We ran RPBE//rev-vdW-DF2 on the reaction Rh(CH2CHCHCH2)(Cp)* → Rh(CH2CHCHCH)(Cp)* + H* on Rh(111) precovered with 10.2 O per nm² (1.57 nm² cell) (remark: it binds differently on the clean surface) and found that its change in transition-state energy from the clean surface, with both energies relative to the gas is 1.22 eV. We ran r2SCAN meta-GGA on a substitutional In impurity next to a substitutional Pt impurity (In_Si–Pt_Si) in Si-I (total magnetic moment 1 μB for q = 0 and 0 μB for q = -1) (remark: this method missed its lab check) and found that its (0/−) defect level above the top of the valence band is 0.56 eV and its (0/−) defect level below the bottom of the conduction band is 0.21 eV. When a V_N–2H complex near the Si3N4/Si(001) interface (at a depth of 3.7 Å in amorphous Si3N4 from interface 1) is calculated with HSE06 hybrid DFT (remark: one site in one model; the passivant doesn't stay bonded at the defect; the defect moves or rebonds away from this site), the net magnetic moment (spin only) in charge state +3 is 0.00 μ_B. When Ba incorporated on the Hf sublattice next to Si incorporated on the Hf sublattice (Ba_Hf–Si_Hf) in m-HfO2 (charge -2, atom: Ba with 9 O at 2.38 to 3.36 Å, part of the defect) is calculated with r2SCAN meta-GGA, the ground-state q_Bader(Ba) is 1.57 e. When the gas-phase reaction Ru(chd)(CO)2 + HOSiH2OSiH2OH → RuH(OSiH2OSiH2OH)(chd)(CO)2 (second reactant: a molecular model of a pair of neighbouring silanols; surface modeled: silica; chd: 1,3-cyclohexadiene) is calculated with PW6B95-D3(BJ)//ωB97X-D3(BJ) (remark: not checked against measurements; the new group bends back onto the metal, which a surface may not allow), the reaction enthalpy ΔHr (298 K) is -58.9 kJ mol⁻¹. When the reaction As (adatom) + Sb (top layer) → As (top layer) + Sb (adatom) (incorporation of an adatom) on clean (110)-oriented GaSb surface (1.58 nm² surface cell) is calculated with r²SCAN+rVV10 (remark: includes a rearrangement of the surface), the average bond length between the As adatom and the host atoms is 2.50 Å and the bond length averaged over the top-layer As atom's bonds to the host lattice is 2.44 Å. When interstitial H near the pseudomorphic Al0.5Ga0.5N/GaN(0001) interface (2.7 Å into the GaN from interface 1, the Ga face, (0001), of GaN against Al0.5Ga0.5N, bonded to 1 N at charge +1, bonded to 3 Ga at charge -1, Fermi level at the VBM of GaN, against H2 molecules) is calculated with HSE06 hybrid DFT (remark: one site in one model; not checked against measurements), the E_f (q = +1) is -0.70 eV and the E_f (q = 0) is 3.02 eV. We ran r2SCAN meta-GGA on the 102 O atoms in amorphous In-Zn oxide (In:Zn = 5:1) (defect-free, quenched sample 5) (remark: not checked against measurements; a learned potential made the glass) and found that its average initial-state chemical shift in O 1s binding energy for the 6 atoms coordinated to 2 In and 1 Zn, with respect to the mean over all oxygen atoms is -0.36 eV, its average initial-state chemical shift in O 1s binding energy for the 7 atoms coordinated to 2 In and 2 Zn, with respect to the mean over all oxygen atoms is -0.03 eV, its average initial-state O 1s binding energy shift of the 22 atoms coordinated by 3 In, relative to the average over all O atoms is -0.27 eV, its average initial-state chemical shift in O 1s binding energy for the 28 atoms coordinated to 3 In and 1 Zn, with respect to the mean over all oxygen atoms is 0.09 eV and its average initial-state O 1s binding energy shift of the 38 atoms coordinated by 4 In, relative to the average over all O atoms is 0.16 eV. When O incorporated on the P sublattice (O_P) in AlGa3P4 (P-43m) (alloy with ordered site occupancies) is calculated with HSE06 hybrid DFT (remark: a charge may not be stable; this method missed its lab check), the (+/0) defect level above the top of the valence band is 1.47 eV, the (+/0) defect level below the bottom of the conduction band is 0.81 eV, the (0/−) defect level above the top of the valence band is 1.50 eV and the (0/−) defect level below the bottom of the conduction band is 0.79 eV. When PH* + * → H* + P* on Al/Ru-terminated RuAl(110), with * a surface site is calculated with harmonic transition-state theory on rev-vdW-DF2 (remark: this method missed its lab check on barriers), the lg(k_fwd/s⁻¹) at 200 °C is 10.1, the lg(k_fwd/s⁻¹) at 300 °C is 10.6, the lg(k_fwd/s⁻¹) at 400 °C is 10.9 and the common logarithm of the rate constant of the back reaction in s⁻¹ per site, at 300 °C and unit coverages is 2.7. We ran r2SCAN meta-GGA on an In atom (neighbours O at 1.99, 2.03, 2.07 and 2.16 Å; nearest metal Zn at 3.16 Å; 2.38 Å from the defect) at an O vacancy (charge +2; the missing O was bonded to 3 In and 1 Ga; nearest metals In at 2.4 Å, In at 2.5 Å, Ga at 2.6 Å, In at 2.8 Å and Zn at 3.4 Å) in non-crystalline In–Ga–Zn oxide with [In]:[Ga]:[Zn] = 5:1:6 (remark: such values missed their lab check, which had only other elements; a learned potential made the glass) and found that its C_Q(¹¹⁵In) is 286 MHz and its EFG tensor asymmetry is 0.89. When Li incorporated on the Ga sublattice next to a N vacancy defect (Li_Ga–v_N) in wurtzite GaN (charge 0, spin 1/2, about Cs symmetry, nucleus: N with 4 Ga at 1.91 to 1.98 Å, 1.91 Å from the atom with the most spin, mean of 2 alike) is calculated with r²SCAN on HSE06 geometries (remark: this charge is never the stable one), the e²Qq/h (¹⁴N) is 0.54 MHz and the net unpaired spin inside the atomic Voronoi polyhedron is 0.043 electrons. When an ordered monolayer of the amine C6H7N (R-NH2 → RNH2*, R = phenyl) on bare α-Al2O3(1-102) (2.74 molecules per nm², 2 per cell) is calculated with rev-vdW-DF2 (remark: not checked against measurements), the energy change per molecule on reaction of the gas with the uncoated surface (negative if energy is released) is -1.88 eV and the monolayer formation energy per unit area from the uncoated surface and the gas (negative if favourable) is -5.2 eV/nm². We ran PBEsol on r²SCAN+rVV10 geometries on rutile-phase TiO2 containing 1 Sc and 1 Sb in place of Ti atoms per 16 formula units (lowest-energy ordering among those sampled, stress-free, SG Fmm2, parent rutile axes labelled so that a ≤ b) (remark: not checked against measurements; its symmetry isn't settled) and found that its mean Z*aa(Ti) is 6.14 e, its average Born effective charge of Ti along the b axis is 6.14 e, its mean Born effective charge Z*cc of Ti is 7.40 e, its mean Z*aa(Sb) is 5.57 e, its average Born effective charge of Sb along the b axis is 5.57 e and its mean Born effective charge Z*cc of Sb is 5.94 e. When an H atom (of a hydroxyl; nearest O at 0.982 and 1.79 Å; its O has Zn at 1.97 Å (which has 4 O), Zn at 2.00 Å (4 O), Zn at 2.38 Å (4 O)) at interstitial H (charge +1; as a hydroxyl; nearest metals Zn at 2.3 Å, Zn at 2.4 Å, Ga at 2.8 Å, Zn at 3.1 Å and Ga at 3.2 Å) in non-crystalline In–Ga–Zn oxide with [In]:[Ga]:[Zn] = 1:1:2 is calculated with r2SCAN meta-GGA (remark: such values missed their lab check, which had only other elements; a learned potential made the glass), the electric quadrupole coupling constant C_Q of the ²H nucleus is 0.246 MHz and the EFG tensor asymmetry is 0.11. When the band of the Si-O stretch of OH bonded to Si (mixed with the bend of OH bonded to Si; motion of the slab's own bonds; 10 modes per cell) at the reacting site before the step O-H* + RuCpEt(CO)2 → O-Ru(C5H5)(CO)2* + C2H6 on SiO2(101) (α-cristobalite, 4.9 single silanols/nm²) (cell area 1.6 nm²) is calculated with r²SCAN+rVV10 (remark: such values missed their lab check in r2SCAN+rVV10), the mean harmonic wavenumber weighted by IR intensity is 922 cm⁻¹ and the harmonic wavenumber after deuteration (H → D) is 879 cm⁻¹. When a surface Ga atom (bonded to H and 3 O; 0.1 Å above the adsorbate-free surface's top heavy atom) beside reacted SiH4 (split into SiH3 (on O) and H (on Ga)) on pristine β-Ga2O3(010) (θ = 0.73 nm⁻²) is calculated with r²SCAN ΔSCF on r²SCAN+rVV10 geometries (remark: its lab check passed, but had no case like this; the surface is metastable, as it has a lower form; its calibration, in a metal, may not carry over; other products may be lower), the Ga 2p3/2 core-level binding energy (CLBE, from the surface's pre-adsorption vacuum level, aligned to one measured peak) is 1123.17 eV. When N incorporated on the C sublattice next to H in an interstitial position (N_C–H_i) in 4H-CSi (energetically preferred configuration in each charge state) is calculated with HSE06 hybrid DFT (remark: the pair may not be bound; not checked against measurements), the hydrostatic strain-induced shift in formation energy for charge state q = +2 at ΔV/V = -1.5%, with EF at the valence band maximum is -6 meV, the hydrostatic strain-induced shift in formation energy for charge state q = +2 at ΔV/V = +1.5%, with EF at the valence band maximum is 2 meV, the change in defect formation energy at -2% biaxial strain in the (001) plane for charge state +2, with the Fermi level at the VBM is 116 meV, the formation enthalpy change of the defect in charge state +2 with uniaxial loading along [100] to -1% strain, preferred orientation, Fermi energy at the valence-band edge is 105 meV and the formation enthalpy change of the defect in charge state +2 with uniaxial loading along [100] to +1% strain, preferred orientation, Fermi energy at the valence-band edge is 34 meV. When Zn incorporated on the Al sublattice next to Zr incorporated on the Al sublattice (Zn_Al–Zr_Al) in w-AlN (charge -1, spin 1/2, about Cs symmetry, nucleus: Zr with 5 N at 1.99 to 2.70 Å, part of the defect and with the most spin) is calculated with DD-PBE0 on HSE06 geometries (remark: hardly checked against measurements for such a metal; the orbital term is left out, and may be large; the isotropic part lacks core polarization), the ⁹¹Zr anisotropic hyperfine coupling constant b (A∥ = a + 2b) is 19.3 MHz. When a Zn atom (bonded to 4 O; 3.23 Å from the defect) at interstitial H (charge +1; as a hydroxyl; nearest metals In at 2.6 Å, In at 2.6 Å, In at 2.6 Å, Ga at 2.7 Å and In at 2.8 Å) in non-crystalline In–Ga–Zn oxide with [In]:[Ga]:[Zn] = 3:1:1 is calculated with HSE06 on r²SCAN geometries (remark: such values missed their lab check; a learned potential made the glass; includes a lasting rearrangement of the glass), the electric quadrupole interaction constant C_Q(⁶⁷Zn) is 9.8 MHz. When C incorporated on the O sublattice next to Ti incorporated on the Zr sublattice (C_O–Ti_Zr) in monoclinic O2Zr (charge +4, at a 3-fold site of O, C1 symmetry, local vibrational mode: the highest of 2, mainly a stretch of O-C) is calculated with r2SCAN meta-GGA (remark: its lab check passed, but had no case like this; the structure may be metastable in r2SCAN), the harmonic vibrational frequency is 1455 cm⁻¹, the harmonic wavenumber ν̃ with the defect's carbon-12 atom replaced by carbon-13 is 1421 cm⁻¹ and the harmonic frequency ω with an O atom 1.26 Å away from the defect's C labeled as ¹⁸O instead of ¹⁶O is 1425 cm⁻¹. We ran LAK on r²SCAN geometries on an In atom (bonded to 5 O; 3.59 Å from the defect) at interstitial H (charge -1; as a hydroxyl; nearest metals In at 2.6 Å, In at 2.7 Å, In at 3.2 Å, In at 3.2 Å and In at 3.4 Å) in non-crystalline In-Zn oxide of metal composition In:Zn = 1:1 (remark: such values missed their lab check, which had only other elements; a learned potential made the glass; it may ionize in a larger cell; metals trap two of the electrons, and in HSE06 such forms are almost never as stable as charge +1) and found that its C_Q(¹¹⁵In) is -288 MHz. We ran HSE06-D3(BJ) on r²SCAN+rVV10 geometries on an antiparallel bilayer of CaI2 midway between AbC AcB and AbC BaC stacking (sites lettered from the bottom, anions in capitals) (remark: not checked against measurements; sensitive to the layer spacing, which this method didn't relax) and found that its E_tot − E_tot(AbC AcB stacking) is 24.41 meV per unit cell. When vanadium incorporated on the B sublattice in BN (F-43m) (total magnetic moment 0 μB for q = +2 and 1 μB for q = +1) is calculated with DD-r²SCAN (remark: such values missed their lab check), the free-to-bound emission linewidth at 0 K (electron capture in charge state +2) is 0.64 eV. We ran rev-vdW-DF2 on the reaction Ru(CH3)Cp(CO)2* → Ru(CH3)(CO)2* + (Cp)* on Ru(0001) precovered with 10.1 H per nm² (surface cell area 1.59 nm²) (remark: the search may have missed a lower arrangement of the layer; DFT didn't follow the whole path) and found that its Ru-C separation at the saddle point for the dissociating bond is 2.32 Å, its magnitude of the imaginary vibrational wavenumber at the saddle point, slab kept rigid is 121 cm⁻¹, its net QTAIM charge on the adsorbate in the transition state is -0.75 e and its ZPE(TS) − ZPE(reactant state) is -0.16 eV. We ran RPBE ΔSCF on r²SCAN+rVV10 geometries on a surface Ta atom (bonded to 5 N, and to Pt of the adsorbate; 0.5 Å below the adsorbate-free surface's top heavy atom) beside intact adsorbed Pt(MeCp)Me3 on bare cubic TaN(100), distorted (coverage 0.65 per nm²) (remark: its lab check passed, but had no case like this; the thin slab distorts; the surface is metastable, as it has a lower form; partly dissociated, with a bond stretched by over 18%; the slab is probably too thin, so it may be 0.4 eV off) and found that its Ta 4f7/2 binding energy shift relative to the substrate peak is 0.03 eV. We ran r²SCAN+rVV10 on r²SCAN geometries on the recoil ejection of N from the surface of surface obtained by adding 1.4 N atoms per nm² to bare Cu(110) (primary knock-on atom N in the topmost position, 5 N–Cu bonds to the slab, directed along the normal toward vacuum, 0.72 nm² cell, 0 K) (remark: the same calculation in r2SCAN missed its lab check on differences between elements' cohesive energies) and found that its single-point removal energy of neutral N with no geometry optimization is 4.67 eV. We ran ωB97M-V/SMD//B3LYP-D4 on the first transition state in the aqueous oxidation of the Si-Si bond of Si(OH)3-SiH2CH3 (a cluster model of carbon-doped silicon) by peracetic acid (3 further explicit waters, etchant at 1 mol/L, multistep oxidation; at this point: Si-O forms and H transfer) and found that its Wiberg bond index of the Si–Si bond to the leaving group is 0.89, its IAO-derived charge of the silicon center is 1.48 e, its IAO charge q(Si) of the leaving atom is 0.55 e and its bond order (Wiberg) of the nascent Si–O bond is 0.26. We ran PBEsol (partly with r²SCAN force constants) + T-matrix and Boltzmann transport on C on O's site in rutile SnO2 (P42/mnm) (charge -1, 1 unpaired electron, no free-carrier scattering, 1e20 defects/cm³) (remark: the same calculation in r2SCAN missed its lab check on dopants that give free carriers; leaves out scattering by the defect's spin or reorientation) and found that its average defect scattering rate of 1.5 THz phonons from mass contrast alone is 0.00091 ns⁻¹, its average defect scattering rate of 2 THz phonons from mass contrast alone is 0.0027 ns⁻¹, its average defect scattering rate of 3 THz phonons from mass contrast alone is 0.019 ns⁻¹, its average defect scattering rate of 4 THz phonons from mass contrast alone is 0.10 ns⁻¹, its average defect scattering rate of 6 THz phonons from mass contrast alone is 1.5 ns⁻¹ and its average defect scattering rate of 8 THz phonons from mass contrast alone is 11 ns⁻¹. We ran r²SCAN with a full core hole on an O atom (neighbours Ga at 1.85 Å (which has 4 O), In at 2.16 Å (6 O), Ga at 2.19 Å (5 O), In at 2.42 Å (6 O)) in non-crystalline In–Ga–Zn oxide with [In]:[Ga]:[Zn] = 3:2:1 (quenched structure 6, no defects, broadening of 1 eV, energy axis shifted so the ZnO peak matches experiment) (remark: such values missed their lab check; a learned potential made the glass) and found that its O K-edge absorption threshold (taken at a cross-section of 0.25 Mb) is 531.98 eV, its centre of gravity of the oxygen K-edge X-ray absorption spectrum over 528–548 eV is 538.38 eV, its O K-edge NEXAFS peak position (1st of 2) is 533.7 eV and its energy of the 2nd of 2 peaks in the O K-edge XANES is 539.3 eV. When the gas-phase abstraction Ru(dmbd)(CO)3 + Br → Ru(CH3C(CH2)C(CH2)CH2)(CO)3 + HBr (dmbd: 2,3-dimethylbutadiene) is calculated with PBE0-D3(BJ)//ωB97X-D3(BJ) (remark: the same calculation in ωB97M-V missed its lab check on activation energies; the saddle lies below the separated products), the ΔH‡(298 K) relative to separated reactants on the doublet surface is -1.2 kJ mol⁻¹. When the reaction PH3(g) → PH2* + H* (dissociative adsorption; PH2 goes to the In atom and H to the As atom) at two bonded surface atoms (bare In and bare As) on clean (110)-oriented GaAs surface (1.35 nm² surface cell) is calculated with rev-vdW-DF2//r²SCAN+rVV10 (remark: not checked against measurements), the reaction energy relative to the separated reactants is -0.34 eV.